Calculated properties

[PET-OMat-S (machine-learned potential)] monoclinic MnGaP2O8 (C2, monoclinic), with the lattice vectors of AlGaP2O8: minimum optical phonon frequency ω_min at the Γ point (imaginary modes negative) = 48.59 1/cm
[rev-vdW-DF2] tetragonal WPd3 (I4/mmm, tetragonal): minimum optical phonon frequency ω_min at the Γ point (imaginary modes negative) = 119.4 1/cm
[MACE-MPA-0 (machine-learned potential)] Fe2InB2 (Cmmm) (remark: not the ground state): minimum optical phonon frequency ω_min at the Γ point (imaginary modes negative) = 88.68 1/cm
[r2SCAN] CuPS3 (P42/mnm), +2.4% uniaxial strain along [001]: minimum optical phonon frequency ω_min at the Γ point (imaginary modes negative) = 42.73 1/cm, one-third of the trace of the high-frequency dielectric tensor = 6.597, orientationally averaged refractive index in the long-wavelength limit = 2.568
[r2SCAN] Ca2Au2PSb (P3m1), at 2 GPa: minimum optical phonon frequency ω_min at the Γ point (imaginary modes negative) = 54.22 1/cm
[r2SCAN+D3(BJ)] trigonal TaSn3S4Se4 (P3m1, trigonal): minimum optical phonon frequency ω_min at the Γ point (imaginary modes negative) = -105.8 1/cm
[HSE03] rhombohedral Ta4W (R-3m, rhombohedral): minimum optical phonon frequency ω_min at the Γ point (imaginary modes negative) = 128.4 1/cm
[r2SCAN+D3(BJ)] tetragonal K4H3F (I4/mmm, tetragonal), at 6 gigapascals: minimum optical phonon frequency ω_min at the Γ point (imaginary modes negative) = 66.51 1/cm, one-third of the trace of the high-frequency dielectric tensor = 2.556, orientationally averaged refractive index in the long-wavelength limit = 1.599, birefringence Δn (n_e − n_o) = -0.006
[PBEsol] orthorhombic Ba2TaNO3 (Cmcm, orthorhombic) (remark: doubtful: two programs disagree under PBEsol): minimum optical phonon frequency ω_min at the Γ point (imaginary modes negative) = 43.16 1/cm
[HSE06+D3(BJ)] trigonal Al2Ge (P-3m1, trigonal): minimum optical phonon frequency ω_min at the Γ point (imaginary modes negative) = 201.7 1/cm
[PET-OMAD-S (machine-learned potential)] AgGeP (R3m), on the lattice of AuGeP: minimum optical phonon frequency ω_min at the Γ point (imaginary modes negative) = 41.87 1/cm
[r2SCAN] Pd2In3 (P-3m1), -2.4% uniaxial strain along [0001]: minimum optical phonon frequency ω_min at the Γ point (imaginary modes negative) = 89.39 1/cm